Calculated properties

1. a vacancy of Mo in free-standing monolayer MoS2 (2H) under 4% biaxial tension: HSE06 (remark: not checked against measurements) uncharged-defect formation energy (μ_Mo from bulk bcc Mo) 6.47 eV, formation energy in charge state 0 with the chemical potentials at the Mo-rich limit 6.47 eV, formation energy in charge state 0 with the chemical potentials at the S-rich limit 3.69 eV
2. Pt on Mo's site in free-standing monolayer 2H-MoTe2: r²SCAN+rVV10 (remark: not checked against measurements) formation energy of the uncharged defect relative to face-centred cubic platinum and body-centred cubic molybdenum 2.02 eV
3. Fe_W with adjacent adsorbed H in monolayer 2H-WS2 without substrate: rev-vdW-DF2 (remark: not checked against measurements) formation energy when neutral (from bcc Fe, H2 gas and bcc W) 2.98 eV
4. free-standing 2H-WSe2 monolayer containing Cl_Se next to V_Se in the opposite Se sublayer: r²SCAN+rVV10 (remark: not checked against measurements) formation energy of the neutral defect relative to gas-phase Cl2 and solid Se 3.27 eV
5. Ti on B's site in free-standing monolayer h-BN: r²SCAN+rVV10 (remark: depends on the cell's size; a lower bound, as the guest's own compounds aren't counted; not checked against measurements) B-rich formation energy for charge state q = 0, with titanium supplied from its hcp metal 3.47 eV, N-rich formation energy for charge state q = 0, with titanium supplied from its hcp metal 0.78 eV
6. substitutional defect Pd_Mo in an unsupported 2H-MoSe2 sheet one monolayer thick: r²SCAN+rVV10 (remark: not checked against measurements) formation energy of the uncharged defect relative to face-centred cubic palladium and body-centred cubic molybdenum 3.99 eV
7. V_S in free-standing single-layer GeS, puckered structure: r²SCAN+rVV10 (remark: not checked against measurements) q = 0 formation energy w.r.t. α-S 2.04 eV, formation energy in charge state 0 with the chemical potentials at the Ge-rich limit 1.72 eV, formation energy in charge state 0 with the chemical potentials at the S-rich limit 2.04 eV